According to LDA, Bi_S (next to 3 Ti) in SnTiS4 in P-3m1 (1-in-16 doping, with -1.2% equibiaxial strain parallel to (0001)) (remark: doubtful) has a net spin moment of the cell of 0.218 μB and a largest spin moment on one atom of 0.051 μB.
At the PBEsol level, a neutral F vacancy (site 3 of 4) in BaCuF4 in Cmc21 (24-atom cell) shows a net spin moment of the cell of 1 μB and a largest spin moment on one atom of 0.587 μB.